Simulation summary

formula, space group, case, functional, work function [eV]
NbRuCo, -, "(11-20) film, about 8 Å thick, with Al for the outermost Co", DFT-HSE06, 4.27
CrTiCl₆, -, atomically thin sheet, AM05, 5.01
orthorhombic PdRhLa₂Ge₄(110) surface, "Amm2, orthorhombic", 4.6 Å slab, HISS, 3.74
InAgSr₃, -, "film with its surfaces parallel to the (001) planes, t_film ≈ 11 Å, surface ∥ parent {110}_tet", vdW-DF-C09, 1.97
trigonal Mo₃W₄Nb₂(10-10) surface, "P-3m1, trigonal", 7.8 Å slab, DFT (LDA), 4.44
hexagonal GaIn₂Mg₆(10-10) surface, "P-62m, hexagonal", 6.9 Å slab, DFT (LDA), 4.17
ScNiCu, I4mm, "(110) surface, 11.3 Å film", HLE17, 3.66
Hf2ZnIn, P4/mmm, "(110) surface, 4.3 Å film", MS-PBEl, 3.63
monoclinic LaN₂(010) surface, "C2/c, monoclinic", 6.1 Å slab, DFT-PBEsol, 2.30
Ca2ZnGa6, C2/m, "(110) surface, 15.1 Å film", WC, 2.96
Fe8Co2Si, C2/m, "(100) surface, 13.7 Å film", DFT (LDA), 4.78
cubic RuTa₃(110) surface, "Fm-3m, cubic", 6.8 Å slab, r2SCAN+SOC, 4.64